First-principles data

According to LDA, B2NAs (C2/m) (remark: doubtful: it includes the strain energy of another functional's geometry) has an energy of formation of -0.2 eV/atom.
In the lab, Ag0.5Au0.5 (alloy, Fm-3m) shows a formation enthalpy of -0.95 kcal/mol (solid solution). According to PET-MAD-S 1.6 (machine-learned potential), AuAg (R-3m) has an energy of formation of 0.0 eV/atom.